Computed values

With ωB97X-D3(BJ), we obtain for gaseous Rh(MeCp)(C2H4)⁺ (doublet, cation of: (ethylene)(methylcyclopentadienyl)rhodium) a net Hirshfeld charge on the Rh atom of 0.48 e, a methylcyclopentadienyl ligand charge (Hirshfeld) of 0.38 e, a Hirshfeld partial charge on the coordinated ethylene of 0.14 e, an integrated spin density on the Rh atom (Hirshfeld partitioning) of 0.63, a Hirshfeld spin on the C₅H₄Me ligand of 0.25 and a Hirshfeld spin population on the ethylene ligand of 0.11. With r²SCAN, we obtain for carbon on the lanthanum site in hexagonal La2O3 (charge +1, on the O site with 4 La at 2.37 to 2.45 Å, atom: O with 1 C at 1.31 Å and 3 La at 2.68 to 2.98 Å, 1.3 Å from the defect) a ground-state Bader charge of O of -1.31 e and a change in O Bader charge relative to the perfect crystal of 0.05 e. Calculations on the reaction ZrI3* + F* + HI(g) → ZrI4* + HF(g) at a top Zr atom (originally bonded to 6 F) on β-ZrF4(100) surface (simulation cell with a 1.54 nm² cross-section parallel to the surface) with HSE06-D3(BJ)//r2SCAN+rVV10 (remark: not checked against measurements) yield a reaction energy of the ligand's uptake of 0.72 eV. Calculations on the gas-phase ion-pair formation e⁻ + IrCp(N2) → Ir(N2)⁺ + Cp⁻ + e⁻ with PBE0-D3(BJ)//ωB97X-D3(BJ) (remark: not checked against measurements) yield a thermodynamic threshold energy at 0 K of 10.10 eV.